{"compound": "wurtzite GaN with 12.5% Li and 12.5% P on the cation sublattice", "system": "stress-free, one quasi-random Ga36Li6P6N48 cell", "method": "r²SCAN", "remark": "the same calculation in HSE06 missed its lab check", "computed E_g (counting any defect levels) [eV]": 1.43}
{"compound": "hydroxylated HfO2 (monoclinic) (-111), 2.3 terminal + 2.3 bridging OH/nm^2", "system": "reaction O-H* + Si(nPr)(OMe)3 → O-Si(nPr)(OMe)2* + MeOH (first ligand exchange), 1.31 nm² cell", "method": "r²SCAN+rVV10", "d(H–O) at the TS (bond formed) [Å]": 1.14, "d(Si–O) at the TS (bond formed) [Å]": 1.78, "d(O–H) at the TS (bond cleaved) [Å]": 1.27, "d(Si–O) at the TS (bond cleaved) [Å]": 1.90, "lower bound on the TS imaginary frequency [1/cm]": 914}
{"compound": "hydrogenated amorphous SiCN with 39 atomic percent hydrogen (simulated as Si36N22C28H54)", "system": "reaction Si-H + HCl → Si-Cl + H2 of one molecule with one Si-H bond, at one 1.49 Å bond picked as typical, with the attacked Si bonded to 1 H, 2 N and 1 C, and the leaving H to 1 Si", "method": "PBE0-D3(BJ) on r²SCAN+rVV10 geometries", "remark": "the glass is a bond-switching model", "computed band gap E_g at Γ of the pristine host (no molecule present) [eV]": 5.67, "computed cell bandgap at the Γ point with the molecule adjacent, prior to reaction [eV]": 5.66, "computed E_g (Γ point, TS) [eV]": 4.66, "computed zone-center band gap of the reacted supercell [eV]": 5.66}
{"compound": "otherwise H-covered 4H-SiC(0001)", "system": "reaction CH3* → CH2* + H* (decomposition of an adsorbed fragment; the group's H moves to a surface Si atom that is two bonds from its site) at two neighbouring top atoms (Si-CH3 and bare Si), 0.98 nm² cell", "method": "ωB97M-V//r²SCAN+rVV10", "remark": "r2SCAN+rVV10 missed its lab check on barriers", "E_a [eV]": 1.48, "reverse reaction barrier [eV]": 1.00}
{"compound": "O vacancy (V_O) in an MIM stack of amorphous Al2O3 with Pt(111) electrodes", "system": "3.2 Å from the electrode's outer plane at interface 1, in the amorphous Al2O3, at a site bonded to 3 Al, 9.9×10¹³ per cm²", "method": "HSE06", "remark": "one site in one model; the defect moves or rebonds away from this site; run without spin", "defect-to-electrode electron transfer (Bader charge analysis)": 1.23}
{"compound": "gaseous ZnEt2(thf)", "system": "name: diethyl(tetrahydrofuran)zinc", "method": "r²SCAN-D4//ωB97X-D3(BJ)", "remark": "not checked against measurements", "VIE [eV]": 7.63, "adiabatic IP [eV]": 6.85}
{"compound": "Ge(100)-(2×1) with H-Ge-Ge-H surface dimers", "system": "reaction Ge-H* + HfCl4 → Ge-HfCl3* + HCl (ligand exchange on a hydrogen-ended surface), 1.28 nm² cell", "method": "r²SCAN+rVV10", "remark": "not checked against measurements", "transition-state energy relative to the adsorbed state [eV]": 1.49, "transition-state energy relative to the separated reactants [eV]": 0.93, "reverse activation energy from the adsorbed products [eV]": 0.21, "maximum uphill energy along the full pathway through desorption, from any state to any later one [eV]": 1.71}
{"compound": "hcp Ru (20-21)[1-210] symmetrical tilt grain boundary containing Ta", "system": "1.39 solute atoms per nm²", "method": "r²SCAN", "remark": "this method missed its lab check", "energy change on moving the solute from its most stable bulk Ru site to the most stable segregation site (negative if bound) [eV]": -0.54}
{"compound": "CH2C* → CHC* + H* on the Mo/N-terminated β-Mo2N(001) surface", "method": "rev-vdW-DF2", "remark": "this method missed its lab check; the program warned about an electronic state", "activation energy from the adsorbed reactant [eV]": 0.77}
{"compound": "low-density a-InGaZnO4 model with ρ = 5.53 g·cm⁻³", "system": "Ga atom (bonded to 4 O; 3.99 Å from the defect) at interstitial H (charge -1; as a hydroxyl; nearest metals In at 2.5 Å, In at 2.7 Å, Zn at 2.7 Å, In at 2.7 Å and In at 2.9 Å)", "method": "LAK on r²SCAN geometries", "remark": "such values missed their lab check; a learned potential made the glass; metals trap two of the electrons, and in HSE06 such forms are almost never as stable as charge +1; includes a lasting rearrangement of the glass", "⁷¹Ga NMR quadrupolar coupling parameter C_Q [MHz]": -25.3}
{"compound": "vacant O site near the boundary between non-crystalline Al2O3 and non-crystalline SiO2", "system": "5.9 Å into the amorphous SiO2 from interface 2, at a site bonded to 2 Si, Fermi level at the VBM of amorphous Al2O3, against O2 molecules", "method": "HSE06", "remark": "one site in one model; not converged with the cell's size; not checked against measurements", "formation energy, charge state +2 [eV]": 1.49, "formation energy, charge state +1 [eV]": 4.43}
{"compound": "Mg-doped tetragonal (P42/nmc) ZrO2 with Mg on 3.12% of cation sites and compensating vacancies on 1.56% of O sites", "system": "clamped to the polar phase's (111) plane at -1% biaxial strain, in its own lowest orientation, one quasi-random Zr31MgO63 cell", "method": "PBEsol", "remark": "the same calculation in r2SCAN+rVV10 missed its lab check", "mean static relative permittivity at constant strain": 52.7, "static ε^S_33 in the film frame, fourfold axis at ~55° to the film normal": 66.5, "minimum principal static dielectric constant (clamped, constant strain)": 20.5, "intermediate principal static dielectric constant at constant strain": 49.7, "largest eigenvalue of the static dielectric tensor at fixed strain": 87.9}
{"compound": "an adlayer of OH on Pt(111)", "system": "1.29 nm² cell", "method": "rev-vdW-DF2", "work function Φ at 0.8 nm⁻² [eV]": 5.81, "average Bader charge per adsorbate at a coverage of 0.8 nm⁻² [e]": -0.34, "work function Φ at 2.3 nm⁻² [eV]": 5.98, "average Bader charge per adsorbate at a coverage of 2.3 nm⁻² [e]": -0.35, "work function Φ at 9.3 nm⁻² [eV]": 6.00, "average Bader charge per adsorbate at a coverage of 9.3 nm⁻² [e]": -0.34}
{"compound": "tetragonal (P42/nmc) HfO2 with Y on 6.25% of the cation sites and Ta on 6.25% of the cation sites", "system": "clamped to the polar phase's (001) plane at 0% biaxial strain, in its own lowest orientation, one quasi-random Hf28Y2Ta2O64 cell", "method": "LDA", "remark": "the same calculation in r2SCAN+rVV10 missed its lab check; the tetragonal cell is distorted, and is tetragonal only on average; linear only in small fields", "mean static relative permittivity at constant strain": 43.5, "static permittivity normal to the film at fixed strain, with its fourfold axis in the film's plane": 56.7, "minimum principal static dielectric constant (clamped, constant strain)": 20.2, "intermediate principal static dielectric constant at constant strain": 45.0, "largest eigenvalue of the static dielectric tensor at fixed strain": 65.1}
{"compound": "shorted FeCAP made of (001)-oriented Pca21 ZrO2 and (111)-oriented, titanium-terminated TiN electrodes", "system": "6 cation planes thick, rock-salt TiN strained to fit the film, abrupt single-domain model, polarization counted from cubic fluorite", "method": "RPBE on r²SCAN+rVV10 geometries", "remark": "not checked against measurements; the film is so thin that its interfaces distort its middle; a band edge may be pinned at the Fermi level", "internal electric field along the film normal (positive along the polarization) [MV/cm]": -2.0}
{"compound": "Si(CH3)(OH)2-OSiH3 + H2O reaction (aqueous, NH3-assisted, Si-O cleavage, low-k OSG cluster model)", "system": "3 further explicit waters, etchant at 1 mol/L, associative path", "method": "B3LYP-D4/C-PCM", "remark": "this method missed its lab check", "free-energy increase ΔG at 25 °C between the two states identified by ωB97M-V as setting the barrier [kJ mol⁻¹]": 74.1}